Simulation summary

We ran r2SCAN meta-GGA on Ga2Al2AsSb3 (Cm) and found that its frequency of the lowest Γ-point optical mode (negative values denote imaginary frequencies) is 51.21 1/cm.

When Pb8SSe3Te4 (R-3m) is calculated with HSE12s+SOC, the calculated E_g (direct) is 0.177 eV.

We ran N12-SX on BaTiF6 (Cmme) and found that its calculated band-gap energy is 6.07 eV.

When Ir2CuZn4 (Cmmm) is calculated with DFT (PBEsol) (remark: without LO-TO splitting), the ω_max(Γ) is 263 1/cm.

We ran DFT-LDA on MnAl (Pm-3m) (+1.6% biaxial strain in the (110) plane, other dimensions held) (remark: without LO-TO splitting) and found that its ω_max(Γ) is 344 1/cm.

When AgPdO2 (Pmmm) is calculated with WC, the formation energy per atom is -0.30 eV atom⁻¹.

When Sr3La2O6 (I4/mmm) is calculated with r2SCAN+D3(BJ)-ATM, the electron effective mass is 0.42 m₀.

We ran HSE06 hybrid DFT on ScRuRhGa (F-43m) and found that its incompressibility is 185 GPa.

When In3Ga2AsSb4 (R3m) (-2.25% uniaxial strain along [0001]) is calculated with PET-OMAD-S (machine-learned potential), the energy relative to the unstrained structure is 3.618 meV per atom and the longitudinal stress in uniaxial tension (+) or compression (−) is -1.677 GPa.

We ran AM05 on Ba2SrNBi (P4/mmm) and found that its frequency of the lowest Γ-point optical mode (negative values denote imaginary frequencies) is -68.30 1/cm.

We ran rev-vdW-DF2 on LaOsSi3 (I4mm) (-1% biaxial strain in the (001) plane) and found that its N(E) within ~0.2 eV of E_F is 0.378 states/eV per atom, its energy relative to the unstrained structure is 2.356 meV per atom and its half-trace of the in-plane stress tensor (compression negative) is -2.115 GPa.

When Ca4Mg2Te5S (C2/m) is calculated with DFT (PBEsol) (remark: doubtful), the electron effective mass is 0.37 m₀.